[r²SCAN] GaAl2PAs2 [P3m1], neutral P self-interstitial (P_i), supercell size: 24 atoms (remark: doubtful): net spin moment of the cell = 0.996 μB
[PBE+D3] LiSrN [P42/mmc], neutral Sr self-interstitial (Sr_i), supercell size: 24 atoms (remark: doubtful): net spin moment of the cell = 0.000 μB
[r²SCAN] ScInAlN3 [P3m1], neutral Al monovacancy (V_Al), supercell size: 24 atoms (remark: doubtful: the moment doesn't fit the electron count, so bands are partly filled on this k-mesh): net spin moment of the cell = 2.366 μB, largest spin moment on one atom = 0.208 μB
[PBE] Pb2HfTiO6 [I4mm], neutral H in an interstitial position (H_i), supercell size: 30 atoms (remark: doubtful): net spin moment of the cell = 0.130 μB, largest spin moment on one atom = 0.221 μB
[PBE] perovskite potassium magnesium hydride, neutral H monovacancy (V_H), supercell size: 40 atoms (remark: doubtful): net spin moment of the cell = 1 μB
[PBE] TiSi2O6 [C222], In incorporated on the Ti sublattice (In_Ti), on 1 of 4 sublattice sites: net spin moment of the cell = 1 μB, largest spin moment on one atom = 0.111 μB
[HSE03] yttrium nitride (YN) [P63/mmc], O incorporated on the N sublattice (O_N), on 1 of 24 sublattice sites (remark: doubtful): net spin moment of the cell = 1 μB
[PBE] Ge2SiN4 [Cc], neutral Si monovacancy (V_Si), supercell size: 28 atoms: net spin moment of the cell = 4 μB, largest spin moment on one atom = 0.257 μB
[LAK] Hf2Si3C5 [Cm], Ta incorporated on the Hf sublattice (Ta_Hf) (site 1 of 2), on 1 of 6 sublattice sites: net spin moment of the cell = 1 μB, largest spin moment on one atom = 0.170 μB
[r²SCAN+rVV10] hafnium diselenide (HfSe2) [P-3m1], N incorporated on the Se sublattice (N_Se), 25% N-doped, under -0.5% (0001) epitaxial strain (remark: doubtful: the moment doesn't fit the electron count, so bands are partly filled on this k-mesh): net spin moment of the cell = 0.754 μB, largest spin moment on one atom = 0.311 μB
[optB88-vdW] W3MoS8 [Pmm2], Sb substituting for S (site 1 of 4), 1 in 16 (remark: doubtful: the moment doesn't fit the electron count, so bands are partly filled on this k-mesh): net spin moment of the cell = 0.761 μB, largest spin moment on one atom = 0.178 μB
[PBEsol] MgCdZnO3 [P3m1], Li incorporated on the Mg sublattice (Li_Mg), on 1 of 4 sublattice sites (remark: doubtful): net spin moment of the cell = 0.021 μB, largest spin moment on one atom = 0.002 μB